crystal; space group; functional; result
BiPbHg; #187; r2SCAN; "mass per unit volume 11.35 g/cm3; decomposition energy (negative if stable) 67 meV/atom; E_coh 1.79 eV atom⁻¹; density of states at the Fermi energy 0.47 per eV per atom"
Sr2OF2; #156; r2SCAN; cell volume per atom 16.4 Å³/atom
Al4Sb2O9; #147; r2SCAN; magnetic moment 0.00 μB per atom
BPN2; P21; r2SCAN; formation energy from the elements -0.65 eV atom⁻¹
strontium aluminate; #4; r2SCAN; "hydrostatic piezoelectric coefficient dh 4.7 pC/N; lowest principal piezoelectric d coefficient (E ∥ polar axis) -4.5 pC/N; max. piezoelectric shear coefficient d_shear 10.4 pC/N; maximum thickness-shear electromechanical coupling coefficient k² 4.6 %"
RbSbSe2; #15; r2SCAN+rVV10; "mass per unit volume 4.28 g/cm3; decomposition energy (negative if stable) 20 meV/atom; E_coh 3.06 eV atom⁻¹"
CuThSi; #187; r2SCAN; calculated band-gap energy 0.00 eV
SrRu2Si2; I4/mmm; isotropic Eliashberg theory in PBEsol; superconducting Tc within the isotropic approximation to Eliashberg theory 0.0 K
NaLi4ReO6; C2; r2SCAN; "mass per unit volume 4.93 g/cm3; decomposition energy (negative if stable) 40 meV/atom; E_coh 4.72 eV atom⁻¹"
LiHCl2; #31; Slack's formula on r2SCAN's elastic constants; lattice thermal conductivity estimated with the Slack equation at 300 K 2.7 W/(m K)
quartz-type aluminum arsenate; -; r2SCAN; calculated Eg^dir 5.09 eV
Y2CaSe4; #10; perturbation theory for the dielectric response (r2SCAN); high-frequency dielectric constant ε∞ used in the polaron model 5.86